HSE06 ΔSCF on r2SCAN geometries run on InGaZnO₄ (amorphous), Zn atom (neighbours O at 1.91, 1.91 and 2.06 Å; nearest metal Ga at 3.05 Å; 2.19 Å from the defect) at an O vacancy (charge +2; the missing O was bonded to 1 In and 3 Zn; nearest metals Zn at 2.2 Å, In at 2.2 Å, Zn at 2.4 Å, Zn at 2.5 Å and Zn at 3.3 Å) (remark: not checked against measurements; a learned potential made the glass; without the cell's charged background, about 0.2 eV higher per unit of positive charge) finished: Zn 2p chemical shift in binding energy, referenced to the average of all Zn sites in the defect-free film = 1.28 eV
r2SCAN ΔSCF run on non-crystalline In–Ga–Zn oxide with [In]:[Ga]:[Zn] = 1:1:2, Zn atom (neighbours O at 1.81, 1.89 and 2.21 Å; H at 1.75 Å; nearest metal Ga at 2.73 Å; 1.75 Å from the defect) at an O vacancy holding two H (charge +2; as one H on metal and a hydroxyl; the missing O was bonded to 1 In and 3 Zn; nearest metals Zn at 2.0 Å, Zn at 2.0 Å, In at 2.1 Å, Zn at 2.4 Å and Zn at 3.6 Å) (remark: not checked against measurements; a learned potential made the glass; without the cell's charged background, about 0.2 eV higher per unit of positive charge) finished: Zn 2p chemical shift in binding energy, referenced to the average of all Zn sites in the defect-free film = 0.44 eV
r2SCAN ΔSCF run on zincite (zinc oxide), substitutional phosphorus impurity at the oxygen site, charge -1, atom: Zn with 3 O at 2.00 Å and 1 P at 2.21 Å, 2.2 Å from the defect (remark: such values missed their lab check, which had only other elements) finished: ΔEB(Zn 2p) relative to the perfect crystal = -0.63 eV, initial-state term of ΔEB(Zn 2p) (defective minus perfect crystal) = -0.03 eV, ΔEB(Zn 2p) due to final-state effects (vs. the pristine host) = -0.60 eV
LAK ΔSCF on r2SCAN geometries run on amorphous indium zinc oxide with an atomic In:Zn ratio of 1:3, Zn atom (with a share of the trapped electrons; neighbours O at 2.00, 2.01 and 2.28 Å; nearest metal Zn at 2.59 Å; 1.69 Å from the defect) at an O vacancy (charge 0; the missing O was bonded to 1 In and 3 Zn; nearest metals Zn at 1.7 Å, Zn at 1.9 Å, In at 2.2 Å, Zn at 2.4 Å and Zn at 3.1 Å) (remark: not checked against measurements; a learned potential made the glass; it may ionize in a larger cell) finished: Zn 2p chemical shift in binding energy, referenced to the average of all Zn sites in the defect-free film = -0.07 eV
r2SCAN ΔSCF run on amorphous In-Ga-Zn oxide (In:Ga:Zn = 1:3:6), Zn atom (neighbours O at 1.92, 1.98, 2.15, 2.22 and 2.30 Å; nearest metal Ga at 2.80 Å; 3.67 Å from the defect) at interstitial H (charge +1; as a hydroxyl; nearest metals Zn at 2.4 Å, Ga at 2.4 Å, Ga at 2.5 Å, Ga at 2.5 Å and Zn at 2.6 Å) (remark: not checked against measurements; a learned potential made the glass; includes a lasting rearrangement of the glass; without the cell's charged background, about 0.2 eV higher per unit of positive charge) finished: Zn 2p chemical shift in binding energy, referenced to the average of all Zn sites in the defect-free film = -0.25 eV
LAK ΔSCF on r2SCAN geometries run on non-crystalline In–Ga–Zn oxide with [In]:[Ga]:[Zn] = 2:1:2, Zn atom (neighbours O at 1.92, 1.95, 1.99 and 2.04 Å; nearest metal Zn at 2.92 Å), quenched structure 2, no defects (remark: not checked against measurements; a learned potential made the glass) finished: Zn 2p chemical shift in binding energy, referenced to the average of all Zn sites in the defect-free film = -0.24 eV
r2SCAN ΔSCF run on non-crystalline In–Ga–Zn oxide with [In]:[Ga]:[Zn] = 1:1:4, metal atom (of those within 4 Å) whose 1s level changes most at an O vacancy (charge +2) (remark: not checked against measurements; a learned potential made the glass; without the cell's charged background, about 0.2 eV higher per unit of positive charge; some sites include a lasting rearrangement of the glass) finished: site-averaged Zn 2p CLS in 3-fold oxygen coordination (7 sites, site BE minus mean Zn BE in the defect-free film) = 0.87 eV, site-averaged Zn 2p CLS in 4-fold oxygen coordination (4 sites, site BE minus mean Zn BE in the defect-free film) = 0.39 eV
r2SCAN ΔSCF run on non-crystalline In–Ga–Zn oxide with [In]:[Ga]:[Zn] = 1:3:2, Zn atom (neighbours O at 2.01, 2.04, 2.10, 2.10 and 2.19 Å; nearest metal Zn at 3.01 Å), quenched structure 5, no defects (remark: not checked against measurements; a learned potential made the glass) finished: Zn 2p chemical shift in binding energy, referenced to the average of all Zn sites in the defect-free film = -0.07 eV
HSE06 ΔSCF on r2SCAN geometries run on amorphous gallium zinc oxide with an atomic Ga:Zn ratio of 1:1, Zn atom (neighbours O at 1.91, 1.94 and 2.03 Å; H at 1.64 Å; nearest metal Zn at 2.99 Å; 1.64 Å from the defect) at an O vacancy holding one H (charge -1; as H on metal; the missing O was bonded to 2 Ga and 2 Zn; nearest metals Ga at 1.3 Å, Zn at 1.8 Å, Zn at 2.1 Å, Zn at 3.2 Å and Zn at 3.4 Å) (remark: not checked against measurements; a learned potential made the glass; metals trap two of the electrons, and in HSE06 such forms are almost never as stable as charge +1; without the cell's charged background, about 0.2 eV higher per unit of positive charge) finished: Zn 2p chemical shift in binding energy, referenced to the average of all Zn sites in the defect-free film = -0.49 eV